First-principles data

Q: What does r²SCAN give for a sheet of FeNiTe?
A: The E_vac − E_F is 4.17 eV.

Task: estimate the TM result for a (101)-oriented film of intermetallic Ta₅Nb₂ (about 10 Å thick ({710} on the underlying cubic axes), with W for the outermost Ta).
Answer: E_vac − E_F 3.90 eV

Q: What does DD-RSH-CAM give for a molybdenum-on-vanadium substitution (Mo(V)) in cubic magnesium vanadium oxide (Mg₃VO₄) (Pm-3m, cubic) (1 in 4)?
A: The theoretical E_LUMO − E_HOMO is 1.543 eV, the net spin magnetisation per cell is 1 μB and the highest spin moment of any atom is 2.677 μB.

Task: estimate the HSE12 result for Nb3Mo3PbSi (R3).
Answer: theoretical band-gap energy 0.00 eV

Q: What does PET-OMat-S (machine-learned potential) give for monoclinic intermetallic Mg₃Y₂Lu₂Co₂ (P2/m, monoclinic)?
A: The Voigt–Reuss–Hill shear modulus is 24.22 GPa, the modulus of elasticity (Hill average) is 61.64 GPa, the largest normal-mode wavenumber at the simulation cell's Brillouin-zone center is 249.2 cm⁻¹, the formation energy referenced to the P2/m phases of Mg₃Y₄Co₂ and Mg₃Lu₄Co₂ is 9.709 meV per atom, the Poisson's ratio (Hill) is 0.273 and the longitudinal acoustic velocity (polycrystalline average) is 3.694 km s⁻¹.

Task: estimate the WC result for tetragonal rubidium potassium platinum oxide (RbK₂PtO₄) (I-4m2, tetragonal).
Answer: density of electronic states g(E) within roughly 0.2 eV on either side of the Fermi level 1.530 states/eV per atom

Task: estimate the r²SCAN result for the (110) face of tetragonal intermetallic Ca₂LaNi (P4mm, tetragonal) (7.5 Å film).
Answer: theoretical band-gap energy 0.00 eV

Q: What does OFR2 give for a silicon-on-bismuth substitution (SiBi) in BGO (bismuth germanate) (1 in 8)?
A: The net spin magnetisation per cell is 1 μB and the highest spin moment of any atom is 0.313 μB.